GGA-PBEsol gives WV$_2$Si$_5$Ge (No. 5) a density of states within about 0.4 eV of the Fermi level of 0.418 states/eV per atom and an energy of mixing from V2WSi6 and V2WGe6 in the C222 structure of 18.17 meV/atom.
HISS gives the (110) CuY$_2$O$_4$ surface (No. 64) (9.8 Å thick) an electron affinity of 4.57 eV.
GGA-PBEsol predicts that Sc$_5$SiS$_4$ (No. 87) has a bulk modulus of 102 GPa.
MACE-MPA-0 (machine-learned potential) gives AlAgMg$_2$Se$_4$ (No. 121) a lowest optical phonon at the zone centre (negative if imaginary) of 43.17 cm⁻¹.
PBEsol+D3(BJ) predicts that Ba3SeO6 (R-3) has a calculated widest gap near the Fermi level of 2.711 eV and a calculated gap between filled and empty levels of 2.711 eV.
GGA-PBEsol gives FeRhCaP$_2$ (No. 22) a volume of 14.7 Å³ per atom.
rVV10 predicts that neutral interstitial H ($\mathrm{H_{i}}$) in GaIn$_5$TeSe$_5$ (No. 156) (36-atom cell, chemical potentials of the pure elements) has a formation energy of 1.48 eV.
optPBE-vdW predicts that I at the S position ($\mathrm{I_{S}}$) (site 2 of 6) in discandium trisulfide (No. 2) (substitution level 1/24) has a calculated widest gap near the Fermi level of 1.349 eV and a calculated gap between filled and empty levels of 0.000 eV. As measured, undoped Sc2S3 (Fddd) has a band gap of 2.78 eV.
GGA-PBEsol gives the (11$\bar{2}$0) Ga$_4$InAs$_2$Sb$_3$ surface (No. 160) (8.5 Å thick) a surface energy of 0.53 J/m².
GGA-PBEsol predicts that Al$_4$Ni$_3$Co (No. 65) has a lattice constant a of 5.674 Å, a lattice constant b of 11.48 Å and a lattice constant c of 2.856 Å.
PET-MAD-S 1.6 (machine-learned potential) gives the (100) PdNb surface (No. 12) (13.6 Å thick) a surface energy of 2.07 J/m².
HISS predicts that Mg2RhNiSb2 (Ibam) has a density of states within about 0.4 eV of the Fermi level of 0.333 states/eV per atom.
GGA-PBEsol predicts that SnGe$_2$SSe$_2$ (No. 156) (remark: doubtful: it relaxed to a cell whose proportions differ from the given one's by over 8%) has a calculated gap between filled and empty levels of 0.158 eV.
HSE gives Br substituting for F (site 1 of 2) in In2ZrF6 (C2/m) (1 in 18) a calculated widest gap near the Fermi level of 3.782 eV and a calculated gap between filled and empty levels of 3.782 eV.
GGA-PBEsol predicts that Ge$_2$SnSiO$_8$ (No. 2) has a calculated band gap of 1.75 eV.
GGA-PBEsol predicts that the (010) Cu$_2$Cs$_2$SSe surface (No. 38) (10.7 Å thick) has an ionization energy of 2.25 eV.